Simulation summary

1. Zn3In3Al4SnSbN12 (P1): r2SCAN bulk modulus 166 GPa